First-principles data

rev-vdW-DF2//r2SCAN+rVV10 predicts that AlMe2Cl adsorbed on bare α-Al2O3(1-102) (coverage 0.82 per nm², intact) (remark: not checked against measurements) has an E_ads (vs. ½ [AlMe2Cl]2) of -2.04 eV. r2SCAN+rVV10//rev-vdW-DF2 gives the reaction HCl* → Cl* + H* on Si-terminated tetragonal MoSi2(112) precovered with 9.7 N per nm² (1.24 nm² cell) (remark: the same calculation in rev-vdW-DF2 missed its lab check on clean surfaces' barriers; the surface itself rearranges; the layer rearranges into a lower form than its reference; the layer has a lower arrangement that the search missed; the barrier may be too high, as the path starts above the reactants' lowest state; may include a further rebuilding of the surface) a reverse activation barrier from the separately adsorbed products of 2.84 eV. HSE06 gives chromium atom replacing molybdenum in a free-standing 2H-MoSe2 monolayer (remark: the defect holds the carrier little better than the perfect sheet does; such values missed their lab check) an E(2-/-) - E_VBM of 2.33 eV, an E_CBM - E(2-/-) of -0.35 eV and an absolute (-1/-2) transition level (vacuum level = 0) of -3.39 eV. r²SCAN gives sulfur substituted for nickel at the (111) twin boundary in MnP-structured NiSi (0.88 solute atoms per nm²) a minimum S–Ni separation of 2.23 Å, a minimum S–Si separation of 2.26 Å and a Δδn (normal expansion, relative to clean GB) of 0.09 Å. transition-state theory on r2SCAN+rVV10 gives the reaction O-H* + Mo(NtBu)2(NMe2)2 → O-Mo(NtBu)2(NMe2)* + HNMe2 (Mo(NtBu)2(NMe2)2 = bis(tert-butylimido)bis(dimethylamido)molybdenum) on β-phase Si3N4(0001) covered by 6.0 OH and 6.0 NH per nm² (1.50 nm² cell, gas at 10 Pa) (remark: this method missed its lab check on sticking probabilities; a lower path may exist; the saddle may be that of another motion; the slab has a lower form) an Arrhenius activation energy referenced to the adsorbed state at 250 °C of 0.14 eV, a log10(A / s⁻¹) for the reaction from the adsorbed state at 250 °C of 11.8, a decadic logarithm of the rate coefficient in s⁻¹ for reaction out of the adsorbed state at 250 °C of 10.5, a log10 of the rate constant of the reverse reaction in s⁻¹ at 250 °C of 8.0 and a log10 of the reaction probability at 250 °C of -0.3. r²SCAN predicts that a free-standing 0.63 nm thick (110) film of ruthenium monoaluminide [Pm-3m, cubic] (3 atomic layers, with 7.9 N atoms/nm² adsorbed in an ordered layer on the top face, 300 K, current along [001]) (remark: not checked against measurements) has a Sharvin conductance per unit width with EF shifted by -0.2 eV of 8.09 G₀/nm, a Sharvin conductance per unit width with EF shifted by -0.1 eV of 8.05 G₀/nm, a Sharvin conductance per unit width with EF shifted by +0.1 eV of 4.68 G₀/nm and a Sharvin conductance per unit width with EF shifted by +0.2 eV of 5.49 G₀/nm. r²SCAN gives the 14 Ga atoms in amorphous indium gallium zinc oxide with an atomic ratio of In:Ga:Zn = 2:1:2 (defect-free, quenched sample 4) (remark: such values missed their lab check; a learned potential made the glass) an avg. ⁷¹Ga QCC magnitude (C_Q, all sites) of 15.8 MHz, a site-averaged magnitude of the ⁷¹Ga NMR quadrupolar coupling C_Q (10 sites with 4 O in the first coordination shell) of 15.7 MHz and a site-averaged magnitude of the ⁷¹Ga NMR quadrupolar coupling C_Q (3 sites with 5 O in the first coordination shell) of 16.7 MHz. harmonic transition-state theory on RPBE//rev-vdW-DF2 gives the reaction TaCp(CO)3* → TaCp(CO)2* + CO* on Al-terminated Al3Ta(110) a base-10 logarithm of the forward reaction rate constant in s⁻¹ at 200 °C of 3.3, a base-10 logarithm of the forward reaction rate constant in s⁻¹ at 300 °C of 5.0, a base-10 logarithm of the forward reaction rate constant in s⁻¹ at 400 °C of 6.3 and a log10 of the backward rate constant in site⁻¹ s⁻¹ at 300 °C and unit coverages of 3.1. r²SCAN predicts that a Ga atom (bonded to 5 O; 3.86 Å from the defect) at interstitial H (charge +1; as a hydroxyl; nearest metals Ga at 2.4 Å, Zn at 2.5 Å, Zn at 2.6 Å, Ga at 2.8 Å and Zn at 3.1 Å) in amorphous gallium zinc oxide with an atomic Ga:Zn ratio of 1:2 (remark: such values missed their lab check; a learned potential made the glass) has a ⁷¹Ga quadrupole coupling constant (C_Q) of -11.3 MHz and an asymmetry parameter of the nuclear quadrupole interaction of 0.39. ωB97M-V/SMD//B3LYP-D4 with no outer waters and a literature proton hydration energy gives the aqueous half-reaction [CeF5(H2O)2]⁻ + e⁻ ⇌ [CeF5]²⁻ + 2 H2O (remark: this method missed its lab check; the method's mean absolute error on like measurements is 0.49 V) a standard electrode potential vs SHE of 0.25 V. r2SCAN+rVV10 gives a freestanding (100)-oriented monoclinic ZrO2 (P21/c) thin film with a thickness of 6 cation layers (in-plane lattice relaxed, with areas as cut, bare) (remark: not checked against measurements) a cation Bader charge averaged over cation layer 1 on both sides (layer 1 = outermost) of 2.58 e, a cation Bader charge averaged over cation layer 2 on both sides (layer 1 = outermost) of 2.66 e and a cation Bader charge averaged over cation layer 3 on both sides (layer 1 = outermost) of 2.67 e. r²SCAN gives an O atom (bonded to 1 Ga and 2 Zn; 3.18 Å from the defect) at an O vacancy holding one H (charge +1; as H on metal; the missing O was bonded to 1 Ga and 3 Zn; nearest metals Zn at 1.5 Å, Zn at 2.1 Å, Zn at 2.1 Å, Ga at 2.4 Å and Zn at 3.4 Å) in amorphous gallium zinc oxide with an atomic Ga:Zn ratio of 1:5 (remark: not checked against measurements; a learned potential made the glass; without the cell's charged background, about 0.2 eV higher per unit of positive charge; with the core hole its sign may differ) an initial-state O 1s core-level shift (CLS) from the mean O binding energy in the defect-free film of -0.35 eV and an initial-state O 1s core-level shift (CLS) from the same atom's binding energy in the pristine structure of 0.14 eV.